Simulation summary

According to DFT (r2SCAN), an As substitutional on Te (As_Te) in cubic cadmium(II) telluride (charge state -1) (remark: such values missed their lab check, which had only other elements) has a Cd 3d binding-energy shift from the defect-free crystal in the initial-state approximation (average of 4 atoms 2.6 Å from the defect center) of -0.57 eV and a Te 3d binding-energy shift from the defect-free crystal in the initial-state approximation (average of 12 atoms 4.6 Å from the defect center) of -0.30 eV.